r2SCAN-D4/SMD//B3LYP-D4 with no outer waters predicts that the aqueous conversion of [Mn(NH3)6]³⁺ (octahedral, quintet) to [Mn(NH3)6]³⁺ (octahedral, triplet) (remark: not checked against measurements) has a ΔG° at 25 °C of 26.5 kJ mol⁻¹.
ωB97M-V/SMD//B3LYP-D4 with no outer waters predicts that the aqueous conversion of [Mg(SO4)(H2O)5] (octahedral, singlet, ligand bound by 1 sulfuryl O) to [Mg(SO4)(H2O)4] (octahedral, singlet, ligand bound by 2 sulfuryl O) (balanced by liquid water; ligand, in any protonation state: sulfate) (remark: not checked against measurements) has a ΔG° at 25 °C of 8.3 kJ mol⁻¹.